First-principles data

[DFT-r2SCAN] amorphous indium gallium oxide with an atomic In:Ga ratio of 3:1, O atom (bonded to 3 In; 3.62 Å from the defect) at interstitial H (charge +1; as a hydroxyl; nearest metals In at 2.8 Å, Ga at 2.9 Å, In at 2.9 Å, In at 3.1 Å and In at 3.1 Å) (remark: not checked against measurements; a learned potential made the glass; includes a lasting rearrangement of the glass; without the cell's charged background, about 0.2 eV higher per unit of positive charge; with the core hole its sign may differ): initial-state O 1s core-level binding energy shift relative to the O average in the defect-free film = -0.56 eV, initial-state ΔBE(O 1s) vs. the same atom without the defect = 0.04 eV
[DFT-r2SCAN] amorphous InGaZnO4 of low density (5.53 g/cm³), O atom (bonded to 2 Ga and 1 Zn; 3.45 Å from the defect) at interstitial H (charge +1; as a hydroxyl; nearest metals Zn at 2.5 Å, Ga at 2.5 Å, Zn at 2.5 Å, Ga at 2.7 Å and Zn at 3.0 Å) (remark: not checked against measurements; a learned potential made the glass; without the cell's charged background, about 0.2 eV higher per unit of positive charge; with the core hole its sign may differ): initial-state O 1s core-level binding energy shift relative to the O average in the defect-free film = 0.23 eV, initial-state ΔBE(O 1s) vs. the same atom without the defect = 0.22 eV
[DFT-r2SCAN] amorphous In-Ga-Zn oxide (In:Ga:Zn = 4:1:1), O atom (bonded to 3 In and 1 Zn; 3.67 Å from the defect) at an O vacancy holding one H (charge -1; as H on metal; the missing O was bonded to 1 In and 2 Ga; nearest metals Zn at 1.7 Å, In at 1.8 Å, In at 2.3 Å, In at 2.4 Å and Ga at 3.5 Å) (remark: not checked against measurements; a learned potential made the glass; metals trap two of the electrons, and in HSE06 such forms are almost never as stable as charge +1; without the cell's charged background, about 0.2 eV higher per unit of positive charge; with the core hole its sign may differ): initial-state O 1s core-level binding energy shift relative to the O average in the defect-free film = 0.53 eV, initial-state ΔBE(O 1s) vs. the same atom without the defect = -0.14 eV
[DFT-r2SCAN] amorphous In-Ga-Zn-O (In:Ga:Zn = 4:2:3), O atom (bonded to 2 In and 1 Ga; 1.86 Å from the defect) at interstitial H (charge -1; as a hydroxyl; nearest metals In at 2.4 Å, In at 2.5 Å, Ga at 2.9 Å, Ga at 2.9 Å and In at 3.1 Å) (remark: not checked against measurements; a learned potential made the glass; it may ionize in a larger cell; metals trap two of the electrons, and in HSE06 such forms are almost never as stable as charge +1; includes a lasting rearrangement of the glass; without the cell's charged background, about 0.2 eV higher per unit of positive charge; with the core hole its sign may differ): initial-state O 1s core-level binding energy shift relative to the O average in the defect-free film = -0.28 eV, initial-state ΔBE(O 1s) vs. the same atom without the defect = 0.34 eV
[DFT-r2SCAN] amorphous indium gallium oxide with an atomic In:Ga ratio of 1:5, O atom (of a hydroxyl; neighbours Ga at 1.98 Å (which has 5 O), Ga at 2.24 Å (5 O), In at 2.27 Å (6 O); H at 0.973 Å; 0.97 Å from the defect) at interstitial H (charge -1; as a hydroxyl; nearest metals Ga at 2.5 Å, In at 2.5 Å, Ga at 2.5 Å, Ga at 2.8 Å and In at 2.9 Å) (remark: not checked against measurements; a learned potential made the glass; metals trap two of the electrons, and in HSE06 such forms are almost never as stable as charge +1; without the cell's charged background, about 0.2 eV higher per unit of positive charge; with the core hole its sign may differ): initial-state O 1s core-level binding energy shift relative to the O average in the defect-free film = 0.87 eV, initial-state ΔBE(O 1s) vs. the same atom without the defect = 1.03 eV
[DFT-r2SCAN] amorphous In-Ga-Zn-O (In:Ga:Zn = 1:1:2), O atom (bonded to 2 In and 1 Zn; 3.61 Å from the defect) at interstitial H (charge -1; as a hydroxyl; nearest metals Zn at 2.3 Å, Zn at 2.4 Å, In at 2.5 Å, Ga at 2.6 Å and Ga at 2.8 Å) (remark: not checked against measurements; a learned potential made the glass; it may ionize in a larger cell; metals trap two of the electrons, and in HSE06 such forms are almost never as stable as charge +1; without the cell's charged background, about 0.2 eV higher per unit of positive charge; with the core hole its sign may differ): initial-state O 1s core-level binding energy shift relative to the O average in the defect-free film = -0.21 eV, initial-state ΔBE(O 1s) vs. the same atom without the defect = -0.27 eV
[DFT-r2SCAN] amorphous indium zinc oxide with an atomic In:Zn ratio of 1:5, O atom (bonded to 5 Zn; 2.62 Å from the defect) at interstitial H (charge -1; as H on metal; nearest metals Zn at 1.6 Å, In at 2.1 Å, Zn at 2.6 Å, Zn at 3.2 Å and Zn at 3.2 Å) (remark: not checked against measurements; a learned potential made the glass; usually not the lowest form at this charge; without the cell's charged background, about 0.2 eV higher per unit of positive charge; with the core hole its sign may differ): initial-state O 1s core-level binding energy shift relative to the O average in the defect-free film = 0.02 eV, initial-state ΔBE(O 1s) vs. the same atom without the defect = -0.57 eV
[DFT-r2SCAN] amorphous In-Ga-Zn oxide (In:Ga:Zn = 1:3:2), O atom (neighbours Ga at 1.83 Å (which has 4 O), Ga at 1.87 Å (5 O), Ga at 1.96 Å (5 O)), defect-free, quenched sample 1 (remark: not checked against measurements; a learned potential made the glass): initial-state O 1s core-level binding energy shift relative to the O average in the defect-free film = -0.33 eV
[DFT-r2SCAN] amorphous In-Ga-Zn oxide (In:Ga:Zn = 2:1:1), O atom (bonded to 2 In and 1 Ga; 1.89 Å from the defect) at an O vacancy (charge +2; the missing O was bonded to 1 In, 1 Ga and 2 Zn; nearest metals Zn at 1.9 Å, Ga at 2.0 Å, In at 2.0 Å, Zn at 2.7 Å and Zn at 3.7 Å) (remark: not checked against measurements; a learned potential made the glass; includes a lasting rearrangement of the glass; without the cell's charged background, about 0.2 eV higher per unit of positive charge; with the core hole its sign may differ): initial-state O 1s core-level binding energy shift relative to the O average in the defect-free film = 0.20 eV, initial-state ΔBE(O 1s) vs. the same atom without the defect = 0.62 eV
[DFT-r2SCAN] amorphous In-Ga-Zn-O (In:Ga:Zn = 3:1:2), O atom (bonded to 2 In and 2 Zn; 2.46 Å from the defect) (the lower in shift of 2 such) at interstitial H (charge -1; as H on metal; nearest metals In at 1.8 Å, Zn at 1.8 Å, In at 2.8 Å, Zn at 2.8 Å and Zn at 3.0 Å) (remark: not checked against measurements; a learned potential made the glass; usually not the lowest form at this charge; includes a lasting rearrangement of the glass; without the cell's charged background, about 0.2 eV higher per unit of positive charge; with the core hole its sign may differ): initial-state O 1s core-level binding energy shift relative to the O average in the defect-free film = -0.32 eV, initial-state ΔBE(O 1s) vs. the same atom without the defect = -0.27 eV
[DFT-r2SCAN] amorphous In-Ga-Zn-O (In:Ga:Zn = 5:1:6), O atom (bonded to 2 In and 2 Zn; 3.52 Å from the defect) at an O vacancy (charge +2; the missing O was bonded to 3 In and 1 Zn; nearest metals In at 2.4 Å, In at 2.5 Å, Zn at 2.7 Å, In at 2.9 Å and Zn at 3.1 Å) (remark: not checked against measurements; a learned potential made the glass; without the cell's charged background, about 0.2 eV higher per unit of positive charge; with the core hole its sign may differ): initial-state O 1s core-level binding energy shift relative to the O average in the defect-free film = 0.38 eV, initial-state ΔBE(O 1s) vs. the same atom without the defect = 0.05 eV
[DFT-r2SCAN] amorphous In-Zn oxide (In:Zn = 1:3), O atom (bonded to 2 In and 2 Zn; 3.89 Å from the defect) at interstitial H (charge +1; as a hydroxyl; nearest metals Zn at 2.3 Å, Zn at 2.4 Å, Zn at 2.5 Å, Zn at 2.6 Å and Zn at 2.7 Å) (remark: not checked against measurements; a learned potential made the glass; without the cell's charged background, about 0.2 eV higher per unit of positive charge; with the core hole its sign may differ): initial-state O 1s core-level binding energy shift relative to the O average in the defect-free film = 0.04 eV, initial-state ΔBE(O 1s) vs. the same atom without the defect = 0.01 eV
[DFT-r2SCAN] amorphous In-Ga-Zn oxide (In:Ga:Zn = 2:2:1), O atom (bonded to 1 In and 2 Ga; 3.78 Å from the defect) at interstitial H (charge -1; as H on metal; nearest metals In at 2.0 Å, Ga at 2.1 Å, In at 2.2 Å, Ga at 2.6 Å and Ga at 3.0 Å) (remark: not checked against measurements; a learned potential made the glass; usually not the lowest form at this charge; without the cell's charged background, about 0.2 eV higher per unit of positive charge; with the core hole its sign may differ): initial-state O 1s core-level binding energy shift relative to the O average in the defect-free film = -0.47 eV, initial-state ΔBE(O 1s) vs. the same atom without the defect = -0.10 eV